We ran r²SCAN on zinc-blende CdSe in F-43m (+2% uniaxial strain along [110]) and found that its total energy per atom referenced to zero strain is 1.405 meV atom⁻¹ and its uniaxial stress (tension positive) is 0.846 GPa.
We ran MS-PBEl on orthorhombic TiRhPt in Imm2 and found that its formation energy from the elements is -0.74 eV/atom.
We ran RPA@r2SCAN on cubic HfAuAl in F-43m and found that its formation energy from the elements is -0.50 eV/atom.
When trigonal Th₂NSbO in P3m1 is calculated with SevenNet-0 (machine-learned potential), the V/N is 22.0 Å³/atom.
We ran PET-OMAD-S (machine-learned potential) on tetragonal MgGa₂GeN₄ in I-42m and found that its B0 is 166 GPa.
We ran PET-OMAD-S (machine-learned potential) on tetragonal SrTaNO₂ in I4cm and found that its Hill-averaged shear modulus GH is 102.0 GPa, its Young's modulus (Voigt–Reuss–Hill average) is 248.5 GPa, its C11 is 287.2 GPa, its C12 is 93.70 GPa, its C13 is 90.50 GPa and its C33 is 213.8 GPa.
When trigonal In₄P₂AsSb in P3m1 (-1% biaxial strain in the (0001) plane) is calculated with PET-OMAD-S (machine-learned potential), the total energy per atom referenced to zero strain is 1.821 meV atom⁻¹ and the average in-plane stress (tensile positive) is -1.051 GPa.
When Fe2Co3Mn in P4mm is calculated with r2SCAN+rVV10, the V/N is 11.6 Å³/atom.
When tetragonal YPt₃P in P4mm (-3% biaxial strain in the (001) plane) is calculated with HSEsol (remark: without LO-TO splitting), the highest-frequency Γ mode without LO–TO splitting is 473 cm^-1.
When CuAlSe2 in Pm (at 0.5 GPa) is calculated with r2SCAN+D3(BJ) (remark: without LO-TO splitting), the highest-frequency Γ mode without LO–TO splitting is 381 cm^-1.
We ran r²SCAN on monoclinic Si₂Ge₃ in C2/m and found that its density ρ is 4.208 g/cc, its average nearest-neighbor distance ⟨dNN⟩ is 2.391 Å, its cell length a is 13.06 Å, its cell parameter along the b axis is 3.944 Å, its c is 9.646 Å and its angle β between the conventional lattice vectors a and c is 119.5 deg.
When tetragonal Hg₂Mg₂Se₃Te in P-4m2 is calculated with r²SCAN, the average electron effective mass is 0.09 m₀.